Computed values

| formula | case | method | remark | result |
|---|---|---|---|---|
| CN* on Hf/N-terminated HfN(100) | slab area 1.03 × 10⁻¹⁴ cm² per cell | r2SCAN+rVV10//rev-vdW-DF2 | not checked against measurements; the surface itself rearranges | adlayer energy of formation normalized per adsorbate, 7.8 adsorbates per nm², reference gases CH₄, NH₃ and H₂ 2.00 eV |
| Si-terminated TaSi₂(101̄2) with an adlayer of SiH₃ | slab area 1.53 × 10⁻¹⁴ cm² per cell | rev-vdW-DF2 | not checked against measurements | mean energy of formation per adsorbate from SiH₄(g) and H₂(g) at 0.7 per nm² -0.96 eV; mean energy of formation per adsorbate from SiH₄(g) and H₂(g) at 2.6 per nm² -0.92 eV; mean energy of formation per adsorbate from SiH₄(g) and H₂(g) at 3.9 per nm² -0.88 eV; mean energy of formation per adsorbate from SiH₄(g) and H₂(g) at 5.2 per nm² -0.81 eV |
| Cl-covered Mo₃Si(110) surface with Si termination (atomic Cl adlayer) | slab area 1.35 × 10⁻¹⁴ cm² per cell | rev-vdW-DF2 | not checked against measurements; the surface itself rearranges; at best metastable in rev-vdW-DF2; may be far too high, as forms that rebuild the surface were set aside | mean formation energy per adsorbate at 13.3 per nm², against Cl₂(g) -1.35 eV |
| an adlayer of Al(CH3) on Al/Sc-terminated Al3Sc(111) | 1.16 nm² cell | rev-vdW-DF2 | not checked against measurements; at best metastable in rev-vdW-DF2; a forced packing, past saturation | mean energy of formation per adsorbate from Al(s), CH₄(g) and H₂(g) at 11.2 per nm² 0.66 eV |
| adsorbed layer of atomic carbon on TiSi₂(131) (C54 phase, Si/Ti-terminated, cell axes a < b < c) | slab area 1.11 × 10⁻¹⁴ cm² per cell | rev-vdW-DF2 | not checked against measurements; the surface itself rearranges; at best metastable in rev-vdW-DF2 | mean energy of formation per adsorbate from CH₄(g) and H₂(g) at 11.8 per nm² 1.99 eV |
| CH₂CHCH₂* on Co/Si-terminated CoSi(100) | slab area 1.17 × 10⁻¹⁴ cm² per cell | RPBE//rev-vdW-DF2 | not checked against measurements; lies above a mixture of thinner and denser layers in rev-vdW-DF2 | mean energy of formation per adsorbate from CH₄(g) and H₂(g) at 6.0 per nm² 4.06 eV |
| Rh(211) with an adlayer of F atoms | slab area 1.07 × 10⁻¹⁴ cm² per cell | rev-vdW-DF2 | - | mean formation energy per adsorbate at 16.9 per nm², against F₂(g) -2.27 eV |
| P/δ-Ni₂Si(100), Ni-terminated, axes b < a < c | slab area 1.05 × 10⁻¹⁴ cm² per cell | RPBE//rev-vdW-DF2 | not checked against measurements | mean energy of formation per adsorbate from PH₃(g) and H₂(g) at 1.0 per nm² -1.13 eV; mean energy of formation per adsorbate from PH₃(g) and H₂(g) at 3.8 per nm² -0.75 eV; mean energy of formation per adsorbate from PH₃(g) and H₂(g) at 5.7 per nm² -0.68 eV; mean energy of formation per adsorbate from PH₃(g) and H₂(g) at 7.6 per nm² -0.58 eV; mean energy of formation per adsorbate from PH₃(g) and H₂(g) at 9.6 per nm² -0.50 eV; mean energy of formation per adsorbate from PH₃(g) and H₂(g) at 13.4 per nm² -0.23 eV |